Computed values

crystal  symmetry  method  remark  result
ScCoGa3  Pm-3m, cubic  DFT-r2SCAN  -  net magnetic moment μ 0.06 Bohr magnetons per atom
Cs2FeSnBr6  Immm  r²SCAN+U+rVV10  -  effective mass of electrons 1.20 mₑ
BaTeSe  Imm2  DFT-HSE06  -  calculated energy gap 0.00 eV
KBiMo2O8  P-3m1, trigonal  DFT-r2SCAN  -  shortest Mo–O bond length 1.72 angstrom; shortest Bi–O bond length 2.32 angstrom; shortest K–O bond length 2.86 angstrom
PuO2(IO3)2  P21/c, monoclinic  r²SCAN+rVV10  -  E_hull 0.0 meV per atom; cohesive energy 3.90 eV per atom; theoretical density 6.06 g/cm³; spin-orbit-corrected formation energy per atom -1.243 eV per atom
Y4S3  C2/m, monoclinic  DFT-r2SCAN  -  volume per atom 23.3 Å³ per atom
Ba3Yb2MoO9  P-3m1, trigonal  DFT-r2SCAN  -  principal EFG component V_zz at the Mo site 1.42 ×10²¹ V/m²; Mo quadrupolar asymmetry parameter η_Q 0.15; absolute value of the nuclear quadrupole coupling constant of molybdenum 0.755 MHz; highest ν_NQR(Mo) 0.225 MHz
Tl2CuRhF6  Fm-3m, cubic  DFT-r2SCAN  -  effective mass of electrons 0.84 mₑ
Ir3Pt  R-3m  DFT-r2SCAN  -  ΔH_f 0.04 eV per atom
K2NdErTe4  P2/m, monoclinic  r²SCAN+rVV10  4f levels left out  E_hull 5 meV per atom; theoretical density 5.25 g/cm³; spin-orbit-corrected formation energy per atom -1.637 eV per atom
Sr3Ca4Sn3N2  Cmmm, orthorhombic  DFT-r2SCAN  -  real relative permittivity (n² − k²) at 633 nm 11; imaginary part of the dielectric function at 633 nm 14
MgMn2I6  C2/m, monoclinic  r²SCAN+U+rVV10 shifted to the HSE06 gap  -  long-wavelength limit of the optical refractive index n_∞ 2.13; electronic contribution to the dielectric constant 4.53; refractive index n (λ = 589 nm) 2.21; long-wavelength birefringence 0.051; birefringence at a wavelength of 589 nm 0.062; Abbe number V_d 20
Ca2Pt4InSi3  P-4m2, tetragonal  DFT-r2SCAN  -  volume per atom 18.5 Å³ per atom
Rb3Zn2NiF9  P-3m1, trigonal  r²SCAN+U  -  shortest Ni–F bond length 2.04 angstrom; shortest Zn–F bond length 2.05 angstrom; shortest Rb–F bond length 2.89 angstrom
RaPb4Se5  Immm  DFT-HSE06  -  calculated energy gap 1.49 eV
V5O12  P1, triclinic  r²SCAN+U  -  ∂E_g/∂p -30.5 meV/GPa; calculated ∂E_g/∂(ln V) 2.62 eV; calculated direct band gap deformation potential ∂E_g,dir/∂ln V 2.55 eV; logarithmic derivative of the magnetic moment with respect to volume -0.20; bulk modulus (K) 85.8 GPa
Y2Ni4RhGe3  P-4m2, tetragonal  DFT-r2SCAN  -  hyperbolic spectral bandwidth Δ(ħω) 0.00 eV; mean imaginary part of the interband dielectric function from 800 to 2500 nm 34
Ce2AsI2  P-3m1, trigonal  r²SCAN+rVV10  -  μ_0M 0.15 T; spin polarization at E_F 30 %
CaV5O7  P21/m, monoclinic  r²SCAN+U  -  net magnetic moment μ 0.00 Bohr magnetons per atom
KPb2YBr8  P2/m, monoclinic  r²SCAN+rVV10  -  volume per atom 35.8 Å³ per atom
ZrNiSi  P21/m, monoclinic  DFT-r2SCAN  -  ε_2 at 0.5 eV excluding the intraband (Drude) term 30; ε_2 at 0.75 eV excluding the intraband (Drude) term 28; ε_2 at 1 eV excluding the intraband (Drude) term 29; ε_2 at 1.25 eV excluding the intraband (Drude) term 28; ε_2 at 1.5 eV excluding the intraband (Drude) term 27; ε_2 at 2 eV excluding the intraband (Drude) term 22
FeAl2(PO4)3  P1  r²SCAN+U  -  E_hull 15 meV per atom; theoretical density 2.44 g/cm³
C10H8Br2N2Pd  C2/c, monoclinic  DFT-HSE06  -  calculated lowest direct bandgap 3.07 eV; bandgap calculated with spin–orbit coupling (SOC) 3.03 eV
La4PdGa3  Pmm2, orthorhombic  DFT-r2SCAN  -  calculated energy gap 0.00 eV